Calculated properties

In experiments on Ga0.2In0.8P (alloy, F-43m), the band gap is 1.54 eV (single crystal, 300 K, direct, absorption). At the HSE06 level, In4GaP5 (I-4m2) shows a calculated direct gap Eg,dir of 1.487 eV.
According to LDA, the neutral molybdenum vacancy (Vac_Mo) (site 2 of 2) in Mo2 S8 Ta1 V1 (Pmm2, #25) (24-atom supercell, elemental reference states) (remark: doubtful: it includes the strain energy of another functional's geometry) has a formation enthalpy of 5.21 eV.
At the r2SCAN level, a neutral Se vacancy in Hg3ZnSe4 (I-42m) (32-atom cell) shows an average outward relaxation of the first-neighbor shell around the defect of -0.179 Å and a largest displacement magnitude among host-lattice atoms of 2.000 Å.
At the PBEsol level, a nickel atom occupying an indium lattice site (Ni_In) in CuAu-ordered copper indium sulfide (P4̄m2, #115) (substitution level 1/8) (remark: doubtful: the moment doesn't fit the electron count, so bands are partly filled on this k-mesh) shows a cell spin magnetic moment of 1.889 μ_B and a max. atomic spin moment ms of 0.938 μ_B.
At the SOGGA level, a (100)-oriented Sn1 Ti5 surface (Cmmm, #65) (8.0 Å thick layer) shows a DOS near EF (about ±0.2 eV) of 1.422 states/eV per atom.
At the r2SCAN level, C4 Hf1 Ti2 W1 (R3̄m, #166) shows a DOS near EF (about ±0.4 eV) of 0.256 states/eV per atom.
According to PBEsol, a (101̄1)-oriented Al3 Fe8 surface (R3̄m, #166) (3.4 Å thick layer) has a DOS near EF (about ±0.2 eV) of 0.931 states/eV per atom, a spin polarisation in the vicinity of the Fermi level of -48.94 % and a max. atomic spin moment ms of 2.647 μ_B.
At the HSE06 level, Ca2Ir2Al3 (C2/m) shows a calculated VBM–CBM gap of 0.00 eV.
According to PBEsol, a selenium atom occupying a tellurium lattice site (Se_Te) in Au3 Na1 Te4 Ti1 (P4̄3m, #215) (substitution level 1/16) has a substitution energy E_sub of -0.39 eV.
At the PBEsol level, a copper atom occupying a silver lattice site (Cu_Ag) in Ag2 In1 Zn1 (I4/mmm, #139) (substitution level 1/16) shows a substitution energy E_sub of 0.22 eV.
At the HSE06 level, Ba substituting for Nb in delta′-NbN (P63/mmc) (1 in 24) shows a DOS near EF (about ±0.4 eV) of 0.175 states/eV per atom.
At the evGW0@r2SCAN level, a neutral P-on-Al antisite (site 2 of 2) in Ga4Al2N5P (R3) (24-atom cell) shows a calculated largest Eg near the Fermi energy of 1.485 eV and a calculated ε(lowest unoccupied) − ε(highest occupied) of 1.485 eV.
According to r2SCAN+D3(BJ), a tellurium atom occupying an iodine lattice site (Te_I) (site 1 of 2) in Br2 I2 Nb1 (Immm, #71) (substitution level 1/16) has a cell spin magnetic moment of 1 μ_B and a max. atomic spin moment ms of 0.387 μ_B.
According to rev-vdW-DF2, the (110) surface of Ta2Ni2GeSi (Pmc21) (9.8 Å film) has an E_vac − EF of 5.19 eV.
According to r2SCAN, Si substituting for Te in Cu2ZnGeTe4 (I-4) (1 in 16) has a substitution energy E_sub of 1.81 eV.
At the PBEsol level, ordered Cs₀.₅Na₂.₅Bi (P3m1, #156) shows a volume of 36.3 A^3/atom.
At the HSE06 level, the (100) surface of FeCo5Ni2 (I4/mmm) (8.7 Å film) shows a calculated VBM–CBM gap of 0.00 eV.
According to HSE06, ScPdCu4 (F-43m) has a calculated VBM–CBM gap of 0.00 eV.
At the PBEsol level, a tantalum atom occupying a vanadium lattice site (Ta_V) (site 2 of 2) in ordered MoVS₁.₅Se₂.₅ (Pm, #6) (substitution level 1/4) shows a DOS near EF (about ±0.4 eV) of 0.544 states/eV per atom.
According to MACE-MPA-0 (machine-learned potential), a (112̄0)-oriented Co1 Ni1 Si3 Ta1 surface (R3m, #160) (7.7 Å thick layer) has a γ_surf of 1.79 J/m².
At the PBEsol level, ordered In₀.₅Al₀.₅P₀.₇₅Sb₀.₁₂₅As₀.₁₂₅ (Cm, #8) shows a calculated VBM–CBM gap of 0.17 eV.
At the PET-MAD-S 1.6 (machine-learned potential) level, La1 Ni4 O10 Y3 (Pm, #6) shows an aggregate shear-wave velocity VS of 3.162 km s⁻¹ and a Debye temperature (elastic) of 462.6 K.
At the LDA (VWN) level, an isolated sheet of H1 I1 Se1 Zr1 (R3m, #160) (layer count 1) shows a calculated direct gap Eg,dir of 1.778 eV.
At the vdW-DF-cx level, neutral interstitial hydrogen (Hᵢ) in Al6 Cu1 Pd5 (P2/m, #10) (24-atom supercell, elemental reference states) (remark: doubtful: it includes the strain energy of another functional's geometry) shows a formation enthalpy of 0.86 eV.
According to PET-OMat-S (machine-learned potential), a (112̄0)-oriented Cd4 Na1 P3 surface (R3̄m, #166) (6.5 Å thick layer) has a γ_surf of 0.50 J/m².
At the WC level, a (100)-oriented Ba2 Bi1 Hg1 Sb1 surface (Cmc2₁, #36) (9.8 Å thick layer) shows a calculated direct gap Eg,dir of 0.671 eV.
At the r2SCAN+rVV10+SOC level, a selenium atom occupying a tellurium lattice site (Se_Te) (next to 3 Bi and 3 Sb) in Bi1 Sb3 Te3 (C2/m, #12) (substitution level 1/18) (remark: doubtful: it includes the strain energy of another functional's geometry) shows a substitution energy E_sub of -0.22 eV.
At the r2SCAN level, a (100)-oriented Ta4 W1 surface (I4/m, #87) (7.3 Å thick layer) shows a γ_surf of 3.16 J/m².
According to PBEsol, a neutral Pd vacancy in PdAu (Pmma) (32-atom cell) has a DOS near EF (about ±0.4 eV) of 0.931 states/eV per atom.
According to r2SCAN-L, a neutral Si vacancy (8-fold site) in Ca2ScPt4Si3 (C222) (30-atom cell) has a DOS near EF (about ±0.4 eV) of 0.565 states/eV per atom.
At the r2SCAN+rVV10 level, a (010)-oriented Ca1 Rb2 Se4 Zn2 surface (C2/m, #12) (8.2 Å thick layer) shows an electron affinity of 2.58 eV.
At the HSE06 level, a mercury atom occupying a zinc lattice site (Hg_Zn) in Ca1 F5 Zn1 (C2/c, #15) (substitution level 1/4) shows a substitution energy E_sub of 1.12 eV.